Computed values

Calculations on Cu2As2Se5 (space group #12) with r2SCAN+rVV10 yield a mean Bader effective charge QB of Cu of 0.51 e, a mean Bader effective charge QB of As of 0.53 e and a mean Bader effective charge QB of Se of -0.42 e.